DFT results

| Compound | Symmetry | Case | Theory | Remark | ⁶⁹Ga quadrupole coupling constant [MHz] | Voronoi atomic spin population ρ [electrons] |
|---|---|---|---|---|---|---|
| wurtzite GaN | P63mc | K on Ga's site, charge +1, spin 3/2, about Cs symmetry, nucleus: Ga with 4 N at 1.93 to 1.95 Å, 1.95 Å from the atom with the most spin | PBEsol on HSE06 geometries | a state with opposed spins is lower; the ground state is unsure | 16.1 | -0.004 |